| crystal | symmetry | case | functional | remark | result |
|---|---|---|---|---|---|
| Ti$_2$Fe$_3$Sb$_2$ | R3m, No. 160 | - | r²SCAN | - | atomic volume 14.7 Å³/atom |
| V2MoB6 | P6/mmm | neutral Mo vacancy, 54-atom cell, from the pure elements | HSE06 | doubtful: it includes the strain energy of another functional's geometry | E$_f$ 0.45 eV |
| EuAl$_2$Ge$_2$ (11$\bar{2}$0) | P$\bar{3}$m1, No. 164 | d$_{slab}$ = 8.4 Å | PBEsol | - | E$_{surf}$ 0.98 J m⁻² |
| Ba$_2$Sr$_3$InGa$_5$ | P$\bar{6}$m2, No. 187 | Cd$_{\mathrm{Ga}}$ center (3-fold site), 1 of 20 replaced | r²SCAN | - | cell length a 5.939 Å; c lattice constant 10.72 Å; average distance from the impurity site to the 3 nearest atoms 2.763 Å; atomic volume change ΔΩ/Ω$_0$ 0.951 % |
| ScNbCo$_2$ | P4/mmm, No. 123 | - | PET-OMat-S (machine-learned potential) | without LO-TO splitting | maximum zone-center phonon frequency (no LO-TO splitting) 267 cm⁻¹ |
| Ge2Te3 | P-31m | - | r2SCAN+rVV10 | - | heat of formation -0.03 eV per atom |
| La$_3$Zn$_2$ | I4/mmm, No. 139 | Hf$_{\mathrm{La}}$ center (13-fold site), 1 of 15 replaced | r²SCAN | - | average DOS within approximately ±0.4 eV of the Fermi level 0.956 states/eV per atom |
| PdAuAgIn | I$\bar{4}$m2, No. 119 | - | PBEsol | - | c$_{33}$ 163.7 GPa; c$_{44}$ 53.73 GPa; Poisson's ratio (Hill) 0.400 |
| La$_3$Sc$_2$Ge$_3$ | P6$_3$/mcm, No. 193 | N$_{\mathrm{i}}^{0}$ center, 32-atom supercell | r2SCAN+SOC | - | average DOS within approximately ±0.4 eV of the Fermi level 0.858 states/eV per atom |
| Rb$_2$NaMnF$_6$ | - | (100) slab, ~12 Å thick, outermost F replaced by Cl | PBEsol | - | conduction band minimum below the vacuum level 4.87 eV |
| Hg3S2Se | Cc | - | PBEsol | - | heat of formation -0.20 eV per atom |
| AuAg (001) | Pmma, No. 51 | d$_{slab}$ = 5.0 Å | LDA | doubtful: it includes the strain energy of another functional's geometry | E$_{surf}$ 1.09 J m⁻² |